Pt3Ni3Ti4 in C2/m, superlattice with 2/2 periodicity by GGA-PBEsol -> atomic volume 14 Å3/atom
Ti4GeB2P in P-6m2 by r²SCAN -> crystal density 4.721 g/cm^3, ⟨dNN⟩ 2.334 Å, lattice parameter a 3.241 Å, lattice constant c 12.24 Å, mean B–neighbor distance (6 nearest neighbors) 2.244 Å